Compound	Space group	Case	Functional	Remark	Result
HfZrO4	Pc	F on O's site next to N on O's site, polar orthorhombic phase, Hf and Zr in alternate (001) planes, charge -1, spin 1/2, on the O site with 1 Hf and 2 Zr at a mean 2.11 Å and the O site with 2 Hf and 2 Zr at a mean 2.19 Å, about C1 symmetry, nucleus: Zr with 7 O at 2.08 to 2.21 Å, 3.31 Å from the atom with the most spin	hybrid DFT (HSE06)	hardly checked against measurements for such a metal; much of the isotropic part may be the PAW potential's error; the isotropic part is numerically unsure by about 3 MHz; the orbital term is left out, and may be large; the isotropic part lacks core polarization	isotropic ⁹¹Zr hyperfine coupling a 20.1 MHz
LaCl3 (10-10)	-	reaction La(OiPr)2* + Cl* + iPrOH(g) → La(OiPr)3* + HCl(g) at a top La atom (originally bonded to 8 Cl), 1.96 nm² supercell	HSE06-D3(BJ)//r2SCAN+rVV10	not checked against measurements	reaction energy of the ligand's uptake 0.73 eV
Hf-site In near the a-HfO2/a-InGa3Zn2O8 interface	-	at a depth of 5.7 Å in amorphous HfO2 from interface 2, 7-fold coordinated by O	TASK	one site in one model; shallow levels aren't counted; includes a wider rearrangement of the stack	stable charge across the gap of amorphous InGa3Zn2O8 -1 e
β-Si3N4(0001) with NH2 at 6.0 × 10¹⁴ cm⁻² and NH at 6.0 × 10¹⁴ cm⁻²	-	reaction N-H* + N-Zr(NMe2)3* → (N)2Zr(NMe2)2* + HNMe2 (later ligand exchange; following N-H* + Zr(NMe2)4 → N-Zr(NMe2)3* + HNMe2; the grafted Zr is bonded to one NH and one NH2 of the surface), cell area 1.50 nm²	transition-state theory on r2SCAN+rVV10	this method missed its lab check on barriers; may be largely strain	log10 of the rate constant of crossing the barrier in s⁻¹ (100 °C) 5.7; log10 of the rate constant of crossing the barrier in s⁻¹ (200 °C) 7.3; log10 of the rate constant of crossing the barrier in s⁻¹ (300 °C) 8.3; log10 of the rate constant of crossing the barrier in s⁻¹ (400 °C) 9.0
RuAl	Pm-3m	antimony atoms randomly occupying aluminum lattice sites, concentration 12% on the aluminum sublattice, 6.1 per 100 sites overall, frozen ions, orientationally averaged	LDA + Kubo-Greenwood on PBEsol geometries	the extrapolation to zero broadening is over 20% unsure	residual resistivity 3.1 μΩ cm; residual resistivity per defect concentration 0.51 μΩ cm per % of sites
amorphous In-Ga-Zn oxide (In:Ga:Zn = 1:3:6)	-	Zn atom (bonded to 4 O; 2.94 Å from the defect) at an O vacancy with one H 2.9 Å away (charge -1; as H on metal; the missing O was bonded to 1 Ga and 3 Zn; the metals nearest to the vacant site are Zn at 1.7 Å, Ga at 1.7 Å, Zn at 1.7 Å, Zn at 2.6 Å and Zn at 2.9 Å)	DFT (r2SCAN)	not checked against measurements; a learned potential made the glass; metals trap two of the electrons, and in HSE06 such forms are almost never as stable as charge +1; without the cell's charged background, about 0.2 eV higher per unit of positive charge; with the core hole its sign may differ	initial-state Zn 1s binding-energy shift (relative to its element's mean in the defect-free film) -0.10 eV; initial-state Zn 1s binding-energy shift (relative to the same atom without the defect) -0.03 eV
a rearranged form of α-cristobalite SiO2(101) with NH2, after adsorbing 1.2 HCl per nm²	-	1.63 nm² cell	r2SCAN+rVV10	the surface is metastable, as it has a lower form	mean Bader charge before the modification (surface Si bonded to 1 Cl of the added atoms) 3.33 e; mean Bader charge after the modification (surface Si bonded to 1 Cl of the added atoms) 3.30 e; mean length of the intact back bonds to O before the modification (surface Si bonded to 1 Cl of the added atoms) 1.621 Å; mean length of the intact back bonds to O after the modification (surface Si bonded to 1 Cl of the added atoms) 1.604 Å
one Ti atom on free-standing monolayer 1H-MoTe2 with one Te vacancy in the upper face	-	where it lands from below	r2SCAN+rVV10	-	Bader charge of Ti 1.01 e; Hirshfeld moment of Ti 2.17 μB; net spin moment 4 μB; shortest Ti-Te distance 2.68 Å; shortest Ti-Mo distance 3.33 Å
missing N atom with added O near the SiO2/Si3N4 interface	-	distance from interface 1 into the amorphous Si3N4: 0.7 Å	DFT (r2SCAN)	one site in one model; the defect moves or rebonds away from this site; not checked against measurements	passivation reaction energy (negative if exothermic) exchanging atoms with O2 molecules (Fermi level at mid-gap of amorphous Si3N4) -5.29 eV; passivation reaction energy (negative if exothermic) from H2O, releasing H2 (Fermi level at mid-gap of amorphous Si3N4) -2.81 eV
reaction MoH2Cp2(g) + 14 H2(g) → Mo(s) + 10 CH4(g)	-	-	CCSD(T) with measured sublimation enthalpies	-	reaction enthalpy at 298 K -10.72 eV
glassy SiO_x at x = 1.5 (Si44O66 structural model)	-	reaction Si-O + H2 → Si-H + H-O of one molecule with one Si-O bond, single representative bond, d(Si–O) = 1.63 Å, ∠Si–O–Si = 146°, attacked Si bonded to 3 O + 1 Si, leaving O to 2 Si	rev-vdW-DF2 on r2SCAN+rVV10 geometries	the same calculation in r2SCAN+rVV10 missed its lab check on reaction energies; the glass is a bond-switching model	reaction energy (from the free gas and the empty glass, negative if favourable) 1.61 eV
interstitial H near the interface of HfO2 on Ge(001)	-	3.8 Å into the amorphous HfO2 from interface 1, the upper (001) face of Ge against HfO2, bonded to 1 O at charge +1, bonded to 3 Hf at charge -1	hybrid DFT (HSE06)	one site in one model; one charge is only metastable; includes a wider rearrangement of the stack; its rebonding leaves an atom further out short of a bond; its depth differs with its charge; this method missed its lab check; includes rebonding	mass-weighted displacement ΔQ between the charge states (+1/0) 22.1 amu^½ Å
bare θ-TaN(0001), ending in Ta	-	ordered monolayer of the phosphonic acid C10H6F17O3P (R-PO(OH)2 → RPO3H* + ½ H2, R = 1H,1H,2H,2H-perfluorodecyl), surface density 2.69 molecules per nm², 1 in each cell	optB88-vdW on rev-vdW-DF2 geometries	this kind of calculation missed its lab check; such changes were mostly too negative; noisy by about 0.05 eV; a packing that reacted further is lower, so the layer may not last	change in work function on coating -1.86 eV
reaction Ru(CH3)Cp(CO)2* → Ru(CH3)(CO)2* + (Cp)* on Ru(0001) precovered with 6.3 CH3 per nm²	-	supercell area of 1.59 nm²	harmonic transition-state theory on RPBE//rev-vdW-DF2	the layer rearranges into a higher form than its reference, and a lower one may exist; the search may have missed a lower arrangement of the layer; a lower path may have been missed; only an estimate, as no saddle converged; may be too fast, as any rise to the separated fragments isn't counted; the reactant is unbound in this method, so this means little	log10 of the forward rate constant in s⁻¹ (200 °C) -4.8; log10 of the forward rate constant in s⁻¹ (300 °C) -1.6; log10 of the forward rate constant in s⁻¹ (400 °C) 0.8
hydroxylated monoclinic HfO2(-111), with 2.3 terminal OH and 2.3 bridging OH per nm², then modified (OH replaced by F: 3.1 per nm²)	-	recoil ejection of F from the surface, kick along the outward normal to the F atom, which has 2 F-Hf bonds to the surface and lies 1.11 Å below the highest atom, 1.31 nm² cell at 0 K, one trajectory after a recoil of 8.337 eV	r2SCAN molecular dynamics	the fragment may still share charge with the slab where its flight was stopped	magnetic moment within the F's atomic spheres (at 59.38 fs) 0.34 μB
Ta2AlC	P63/mmc	Os migration by the vacancy mechanism, on Al's site, paired with a vacancy of Al	optB86b-vdW on r2SCAN geometries	the same calculation in r2SCAN missed its lab check; diffusion in real samples may be far faster	activation energy of diffusion with equilibrium vacancies (against bulk Al) 3.95 eV